DFT results

C17H17ClO4 [P-1]
functional: r2SCAN+rVV10
mean Bader charge (C): 0.21 e
mean Bader charge (H): 0.09 e
mean Bader charge (O): -1.19 e
mean Bader charge (Cl): -0.27 e

C16H13BrOS [Cc]
functional: r2SCAN+rVV10
mean Bader charge (C): 0.01 e
mean Bader charge (H): 0.08 e
mean Bader charge (O): -1.19 e
mean Bader charge (S): 0.10 e
mean Bader charge (Br): -0.11 e

AlAg3 [Imm2]
functional: r2SCAN
mean Bader charge (Ag): -0.34 e
mean Bader charge (Al): 1.03 e

K3Ca2UTe6 [C2/m]
functional: r2SCAN+rVV10
mean Bader charge (K): 0.79 e
mean Bader charge (Ca): 1.47 e
mean Bader charge (U): 1.81 e
mean Bader charge (Te): -1.19 e

CuSr2N [Cmcm]
functional: r2SCAN
mean Bader charge (Sr): 1.35 e
mean Bader charge (Cu): -0.76 e
mean Bader charge (N): -1.95 e

AuCu6Pd [P4/mmm]
functional: r2SCAN
mean Bader charge (Pd): -0.40 e
mean Bader charge (Cu): 0.16 e
mean Bader charge (Au): -0.57 e

AlV3B4 [Pmmm]
functional: r2SCAN
mean Bader charge (V): 1.03 e
mean Bader charge (Al): 1.02 e
mean Bader charge (B): -1.03 e

Pd6BaSi4 [P-6m2]
functional: r2SCAN
mean Bader charge (Ba): 1.23 e
mean Bader charge (Pd): -0.46 e
mean Bader charge (Si): 0.38 e

Co12Mg2As7 [P-6]
functional: r2SCAN
mean Bader charge (Mg): 1.68 e
mean Bader charge (Co): 0.08 e
mean Bader charge (As): -0.62 e

N2H7PO4 [P212121]
functional: r2SCAN+rVV10
mean Bader charge (P): 3.87 e
mean Bader charge (O): -1.51 e
mean Bader charge (N): -0.81 e
mean Bader charge (H): 0.54 e

Bi2IrY6 [P-62m]
functional: r2SCAN+rVV10
mean Bader charge (Y): 1.32 e
mean Bader charge (Ir): -3.65 e
mean Bader charge (Bi): -2.13 e

La7Ge3 [P63mc]
functional: r2SCAN
mean Bader charge (La): 0.85 e
mean Bader charge (Ge): -1.96 e

TiCsBr4 [C2/c]
functional: r2SCAN+U+rVV10
mean Bader charge (Cs): 0.87 e
mean Bader charge (Ti): 1.79 e
mean Bader charge (Br): -0.67 e

CsYTe4 [P4/nbm]
functional: r2SCAN+rVV10
mean Bader charge (Cs): 0.77 e
mean Bader charge (Y): 1.82 e
mean Bader charge (Te): -0.65 e

PuPb3Cs4Br12 [C2/m]
functional: r2SCAN+U
mean Bader charge (Cs): 0.88 e
mean Bader charge (Pb): 1.19 e
mean Bader charge (Pu): 1.54 e
mean Bader charge (Br): -0.72 e

Ba2Pt3AuBi4 [P-4m2]
functional: r2SCAN+rVV10
mean Bader charge (Ba): 1.32 e
mean Bader charge (Pt): -1.02 e
mean Bader charge (Au): -0.67 e
mean Bader charge (Bi): 0.28 e

Al8Ir4Fe3 [Pm-3m]
functional: r2SCAN
mean Bader charge (Fe): -0.76 e
mean Bader charge (Ir): -3.68 e
mean Bader charge (Al): 2.13 e

La3Sc5O12 [Ia-3d]
functional: r2SCAN
mean Bader charge (La): 2.17 e
mean Bader charge (Sc): 2.04 e
mean Bader charge (O): -1.39 e

Ta3Rh2Ir [P4/mmm]
functional: r2SCAN
mean Bader charge (Ta): 1.15 e
mean Bader charge (Rh): -1.08 e
mean Bader charge (Ir): -1.30 e

MgCuFrSe2 [Cmme]
functional: r2SCAN+rVV10
mean Bader charge (Fr): 0.80 e
mean Bader charge (Cu): 0.25 e
mean Bader charge (Mg): 1.64 e
mean Bader charge (Se): -1.35 e

Ga3AuMg [P21/m]
functional: r2SCAN
mean Bader charge (Mg): 1.60 e
mean Bader charge (Au): -1.57 e
mean Bader charge (Ga): -0.01 e

Al4Au3NiCa2 [P-4m2]
functional: r2SCAN
mean Bader charge (Ca): 1.43 e
mean Bader charge (Ni): -1.15 e
mean Bader charge (Au): -2.69 e
mean Bader charge (Al): 1.58 e

Cu12Sc [I4/mmm]
functional: r2SCAN
mean Bader charge (Sc): 1.68 e
mean Bader charge (Cu): -0.14 e

monoclinic Li2ZrO3 [C2/c]
functional: r2SCAN
mean Bader charge (Li): 0.90 e
mean Bader charge (Zr): 2.61 e
mean Bader charge (O): -1.47 e